First-principles data

Y2Rh3Sn5 in Cmc21, geometry optimized at the r²SCAN level, axis convention a < c < b
functional: r2SCAN with spin–orbit coupling
ballistic conductance per unit area across the (111) plane: 0.464 ×10¹⁵ S/m²

TaReSi in Ima2, r2SCAN structure, axes c < a < b
functional: r²SCAN
ballistic conductance per unit area across the (111) plane: 0.154 ×10¹⁵ S/m²

YHg in Pm-3m, r2SCAN-optimized geometry
functional: GGA-PBEsol
ballistic conductance per unit area across the (001) plane: 0.556 ×10¹⁵ S/m²
ballistic conductance per unit area across the (110) plane: 0.622 ×10¹⁵ S/m²
ballistic conductance per unit area across the (111) plane: 0.634 ×10¹⁵ S/m²

Mg5In2 in Ibam, r²SCAN meta-GGA geometry, axes labelled b, a, c from longest to shortest
functional: HSE
ballistic conductance per unit area across the (001) plane: 0.434 ×10¹⁵ S/m²
ballistic conductance per unit area across the (100) plane: 0.450 ×10¹⁵ S/m²
ballistic conductance per unit area across the (010) plane: 0.498 ×10¹⁵ S/m²
ballistic conductance per unit area across the (110) plane: 0.471 ×10¹⁵ S/m²
ballistic conductance per unit area across the (101) plane: 0.457 ×10¹⁵ S/m²
ballistic conductance per unit area across the (011) plane: 0.444 ×10¹⁵ S/m²

ZrSi2-type LuGe2, r²SCAN meta-GGA geometry, axes labelled b, a, c from longest to shortest
functional: GGA-PBEsol
ballistic conductance per unit area across the (111) plane: 0.634 ×10¹⁵ S/m²

half-Heusler CaAuBi, r2SCAN-optimized geometry
functional: r²SCAN
remark: without dispersion, so weakly bound layers or chains may lie too far apart
ballistic conductance per unit area across the (001) plane: 0.0804 ×10¹⁵ S/m²
ballistic conductance per unit area across the (110) plane: 0.0791 ×10¹⁵ S/m²
ballistic conductance per unit area across the (111) plane: 0.0754 ×10¹⁵ S/m²

nickel subsulfide in R32, r2SCAN-optimized geometry
functional: LAK
ballistic conductance per unit area across the (0001) plane: 0.401 ×10¹⁵ S/m²
ballistic conductance per unit area across the (10-10) plane: 0.424 ×10¹⁵ S/m²
ballistic conductance per unit area across the (11-20) plane: 0.424 ×10¹⁵ S/m²
ballistic conductance per unit area across the (10-11) plane: 0.435 ×10¹⁵ S/m²

NP-LaPtSn, r²SCAN geometry, b < a < c setting
functional: GGA-PBEsol
ballistic conductance per unit area across the (001) plane: 0.293 ×10¹⁵ S/m²
ballistic conductance per unit area across the (100) plane: 0.330 ×10¹⁵ S/m²
ballistic conductance per unit area across the (010) plane: 0.483 ×10¹⁵ S/m²
ballistic conductance per unit area across the (110) plane: 0.442 ×10¹⁵ S/m²
ballistic conductance per unit area across the (101) plane: 0.324 ×10¹⁵ S/m²
ballistic conductance per unit area across the (011) plane: 0.453 ×10¹⁵ S/m²